ordered HfSi0.75Ge0.25 (Pmm2, no. 25); DFT (PBEsol); lowest zone-center optical phonon frequency (negative if imaginary) 72.31 cm⁻¹
Ag2As4Ba (Fddd, no. 70); DFT (r2SCAN); lowest zone-center optical phonon frequency (negative if imaginary) 17.26 cm⁻¹